First-principles data

Cu(110) slab, initially bare, with F surface coverage of 16.7 atoms per square nanometre, reaction HF(g) → F(surface) + 1/2 H2(g), surface unit cell of 0.72 nm² by RPBE//r2SCAN+rVV10 (remark: r2SCAN+rVV10 missed its lab check; a rebuilt layer, which a real surface needn't reach) → mean reaction energy between zero coverage and this coverage 0.35 eV
alpha-Al2O3, C incorporated on the O sublattice (CO), charge -2, C1 symmetry, local vibrational mode: the highest of 2 by DFT-r2SCAN (remark: its lab check passed, but had no case like this) → ω_harm 1016 1/cm, harmonic vibrational wavenumber after ¹²C → ¹³C isotopic substitution of the defect's C 984 1/cm
amorphous indium gallium zinc oxide with an atomic ratio of In:Ga:Zn = 2:1:2, O atom (bonded to 2 In, 1 Ga and 1 Zn at 1.88 to 2.34 Å), pristine, quenched model 2 by LAK on r2SCAN geometries (remark: such values missed their lab check; a learned potential made the glass) → NQCC C_Q for ¹⁷O 1.62 MHz
*AlH(CH3)2F + *TaF4 → *Ta(CH3)F4 + *AlH(CH3)F on Al-terminated Al3Ta(110) by harmonic transition-state theory on RPBE//rev-vdW-DF2 → log10 of the forward rate constant in site⁻¹ s⁻¹ at 200 °C and unit coverages -10.5, log10 of the forward rate constant in site⁻¹ s⁻¹ at 300 °C and unit coverages -6.9, log10 of the forward rate constant in site⁻¹ s⁻¹ at 400 °C and unit coverages -4.3, log10 of the backward rate constant in site⁻¹ s⁻¹ at 300 °C and unit coverages -2.5
diffusion of the Ti vacancy along the Σ5 (310)[001] symmetric tilt grain boundary in rock-salt TiN by RPBE (remark: not checked against measurements) → segregation energy relative to the same defect in bulk TiN (negative = favourable) -0.28 eV
InGaZnO4 (amorphous), O atom (bonded to 1 In, 1 Ga and 1 Zn; 3.17 Å from the defect) at an O vacancy (charge 0; the missing O was bonded to 1 In and 3 Zn; nearest metals In at 1.6 Å, Zn at 1.8 Å, Zn at 2.2 Å, Zn at 2.6 Å and In at 3.2 Å) by HSE06 on r2SCAN geometries (remark: such values missed their lab check; a learned potential made the glass) → NQCC C_Q for ¹⁷O 4.29 MHz
V2N (P-31m), Ru migration by the vacancy mechanism, on V's site, paired with a vacancy of V by optB86b-vdW on r2SCAN geometries (remark: not checked against measurements; a lower path may be missing; activation energies built on it missed their lab check) → barrier to migration parallel to the (001) plane 2.63 eV, upper-bound activation energy for migration in three dimensions 3.37 eV, peak energy of the highest impurity–vacancy exchange step, measured from the most strongly bound impurity–vacancy pair 2.59 eV
gaseous SBr2, name: sulfur dibromide by B2GP-PLYP-D3(BJ)//ωB97X-D3(BJ) → IP_ad 9.08 eV
amorphous oxide of Ga and Zn in the atomic ratio 2:1, Ga atom (neighbours O at 1.82, 1.85, 1.85 and 1.87 Å; nearest metal Ga at 3.03 Å; 2.55 Å from the defect) at interstitial H (charge 0; as H on metal; nearest metals Zn at 1.7 Å, Ga at 1.9 Å, Ga at 2.6 Å, Zn at 2.8 Å and Ga at 3.4 Å) by LAK on r2SCAN geometries (remark: a learned potential made the glass; the structure isn't a minimum in HSE06; the isotropic part lacks core polarization; this form is never the stable one in HSE06) → isotropic average Tr(A)/3 of the ⁶⁹Ga hyperfine tensor -33.3 MHz, smallest-magnitude ⁶⁹Ga A-tensor principal value -32.2 MHz, ⁶⁹Ga hyperfine principal value (intermediate in magnitude) -33.4 MHz, largest-magnitude principal value of the ⁶⁹Ga hyperfine tensor -34.2 MHz
hexagonal LaPtIn (P-62m), r2SCAN-relaxed structure by r2SCAN + Boltzmann transport with a constant relaxation time (remark: this method missed its lab check on Hall coefficients for a constant mean free path) → initial slope dρ_H/dB of the ordinary Hall resistivity for B ∥ a at 295 K (negative if electron-like) 2.07 ×10⁻¹⁰ m³/C, ordinary Hall resistivity per unit field ρH/B at 295 K for weak B along c (negative for electron-like conduction) 10.1 ×10⁻¹⁰ m³/C, ordinary Hall effect (OHE) coefficient averaged over orientations at 295 K (weak field, negative for electrons) 4.75 ×10⁻¹⁰ m³/C
clean amorphous HfO2 surface, reaction Hf* + CF3COOH(g) → Hf(CF3COO)* + H* (on O) at a top Hf atom (originally bonded to 5 O), surface unit cell of 1.19 nm² by HSE06-D3(BJ)//r2SCAN+rVV10 (remark: not checked against measurements; one patch of a glass that a learned potential made) → energy change on ligand uptake -2.93 eV
reaction RhCp(CO)2* + H* → Rh(CO)2* + CpH* on Rh(111) precovered with 5.1 H per nm², 1.57 nm² surface supercell by optB88-vdW//rev-vdW-DF2 (remark: the same calculation in rev-vdW-DF2 missed its lab check on clean surfaces' barriers; the clean surface's value is doubtful; only an estimate, as no saddle converged; the clean surface's cell may differ in width) → transition-state energy relative to that on the clean surface, both referenced to the gas phase 1.56 eV
amorphous phase of HfSiO4, one Ne atom, at the minimum-energy site of one simulation cell, centre 3.04 Å from the closest atom of the guest-free glass, closest contact Ne···O = 3.05 Å by r2SCAN+rVV10 (remark: not checked against measurements; a learned potential made the glass) → insertion energy (from the gas phase, negative when bound) -0.18 eV, solution-energy zero-point correction ΔE_ZPE 0.01 eV
BiCl3 on α-cristobalite SiO2(101) with 4.9 single silanols per nm², non-dissociative adsorption, θ = 0.61 nm⁻² by r2SCAN+rVV10 → shortest adsorbate–surface Bi–O distance 2.68 angstrom, O-H(surf)···Cl hydrogen bond length (shortest, H···Cl) 2.18 angstrom, maximum change in Bi–Cl bond length upon adsorption 0.101 angstrom
amorphous In-Ga-Zn oxide (In:Ga:Zn = 3:1:1), O atom (neighbours In at 2.09 Å (which has 5 O), In at 2.12 Å (5 O), In at 2.12 Å (5 O); 2.35 Å from the defect) at an O vacancy (charge 0; the missing O was bonded to 3 In and 1 Ga; nearest metals In at 1.7 Å, Ga at 1.7 Å, In at 2.6 Å, In at 2.8 Å and In at 3.5 Å), 1 eV broadening, energy scale calibrated to ZnO's measured peak by LAK with a full core hole on r2SCAN geometries (remark: not checked against measurements; a learned potential made the glass) → X-ray absorption cross-section σ at O K-edge peak 1 of 4 1.02 Mb, σ_peak (O K-edge, 2nd of 4 peaks) 0.57 Mb, O K-edge absorption cross section at the 3rd of 4 peaks 0.53 Mb, O K-edge absorption cross section at the 4th of 4 peaks 0.51 Mb
the reaction Al(CH3CH(CH2)CH3)2(acac)* → Al(CH3CH(CH2)CH3)2* + acac* on Al/Co-terminated CoAl(110), acac: acetylacetonate by RPBE//rev-vdW-DF2 (remark: the program warned about an electronic state; DFT didn't follow the whole path; the reactant is unbound in this method, so this means little) → forward activation barrier from the adsorbed reactant 1.07 eV